Computed values

Q: What does hybrid DFT (HSE06) give for Sc on Si's site next to interstitial O in 4H-SiC (P63mc) (in its lowest form at each charge) (remark: the spin is unsure; not checked against measurements)?
A: The Fermi level above EV at which the stable charge state changes between +1 and 0, for a hydrostatic volume change of -1.5% is 0.327 eV, the Fermi level above EV at which the stable charge state changes between +1 and 0, for a hydrostatic volume change of +1.5% is 0.284 eV, the ε(+1/0) − E_VBM at -2% biaxial (001) strain is 0.280 eV, the ε(+1/0) − E_VBM at +2% biaxial (001) strain is 0.157 eV, the (+1/0) charge transition level above the VBM at -1% strain under uniaxial stress along [100], most favorable defect orientation is 0.240 eV and the (+1/0) charge transition level above the VBM at +1% strain under uniaxial stress along [100], most favorable defect orientation is 0.255 eV.

Q: What does hybrid DFT (HSE06) give for strontium replacing hafnium neighboring yttrium replacing hafnium in hafnium oxide (Pca2₁) (most stable geometry for each charge state) (remark: the pair may not be bound; its two charges lie on unlike sites or axes; not checked against measurements)?
A: The Fermi level above EV at which the stable charge state changes between -1 and -3, for a hydrostatic volume change of -1.5% is 1.480 eV, the Fermi level above EV at which the stable charge state changes between -1 and -3, for a hydrostatic volume change of +1.5% is 1.415 eV, the ε(-1/-3) − E_VBM at -2% biaxial (001) strain is 1.515 eV, the ε(-1/-3) − E_VBM at +2% biaxial (001) strain is 1.362 eV, the CTL (-1/-3) referenced to the valence band edge at -1% strain, uniaxial loading along [100] is 1.419 eV and the CTL (-1/-3) referenced to the valence band edge at +1% strain, uniaxial loading along [100] is 1.470 eV.

Task: estimate the hybrid DFT (HSE06) result for Cu on Zn's site next to In on Zn's site in wurtzite ZnO (P63mc) (in its lowest form at each charge) (remark: a doubtful electronic state; its two charges lie on unlike sites or axes; not checked against measurements).
Answer: Fermi level above EV at which the stable charge state changes between +1 and 0, for a hydrostatic volume change of -1.5% 2.317 eV, Fermi level above EV at which the stable charge state changes between +1 and 0, for a hydrostatic volume change of +1.5% 2.308 eV, ε(+1/0) − E_VBM at +2% biaxial (001) strain 2.298 eV, (+1/0) charge transition level above the VBM at -1% strain under uniaxial stress along [100], most favorable defect orientation 2.301 eV and (+1/0) charge transition level above the VBM at +1% strain under uniaxial stress along [100], most favorable defect orientation 2.307 eV

Q: What does hybrid DFT (HSE06) give for magnesium replacing gallium neighboring manganese replacing gallium in hexagonal gallium nitride (most stable geometry for each charge state) (remark: not checked against measurements)?
A: The Fermi level above EV at which the stable charge state changes between 0 and -1, for a hydrostatic volume change of -1.5% is 1.391 eV, the Fermi level above EV at which the stable charge state changes between 0 and -1, for a hydrostatic volume change of +1.5% is 1.304 eV, the ε(0/-1) − E_VBM at -2% biaxial (001) strain is 1.322 eV, the ε(0/-1) − E_VBM at +2% biaxial (001) strain is 1.151 eV, the (0/-1) charge transition level above the VBM at -1% strain under uniaxial stress along [100], most favorable defect orientation is 1.333 eV and the (0/-1) charge transition level above the VBM at +1% strain under uniaxial stress along [100], most favorable defect orientation is 1.328 eV.

Task: estimate the hybrid DFT (HSE06) result for nitrogen replacing oxygen neighboring phosphorus replacing silicon in hafnon (hafnium silicate) (most stable geometry for each charge state) (remark: not checked against measurements).
Answer: Fermi level above EV at which the stable charge state changes between 0 and -2, for a hydrostatic volume change of -1.5% 6.306 eV, Fermi level above EV at which the stable charge state changes between 0 and -2, for a hydrostatic volume change of +1.5% 6.112 eV, ε(0/-2) − E_VBM at -2% biaxial (001) strain 6.238 eV, ε(0/-2) − E_VBM at +2% biaxial (001) strain 6.167 eV, (0/-2) charge transition level above the VBM at -1% strain under uniaxial stress along [100], most favorable defect orientation 6.217 eV and (0/-2) charge transition level above the VBM at +1% strain under uniaxial stress along [100], most favorable defect orientation 6.205 eV

Task: estimate the hybrid DFT (HSE06) result for antisite arsenic on the gallium sublattice neighboring magnesium replacing gallium in zinc blende gallium arsenide (F4̄3m) (most stable geometry for each charge state).
Answer: Fermi level above EV at which the stable charge state changes between +1 and 0, for a hydrostatic volume change of -1.5% 0.729 eV, Fermi level above EV at which the stable charge state changes between +1 and 0, for a hydrostatic volume change of +1.5% 0.693 eV, charge transition level ε(+1/0) relative to the VBM at -2% biaxial strain in the (001) plane, most favorable defect orientation 0.653 eV, charge transition level ε(+1/0) relative to the VBM at +2% biaxial strain in the (001) plane, most favorable defect orientation 0.547 eV, (+1/0) charge transition level above the VBM at -1% strain under uniaxial stress along [110], most favorable defect orientation 0.648 eV and (+1/0) charge transition level above the VBM at +1% strain under uniaxial stress along [110], most favorable defect orientation 0.657 eV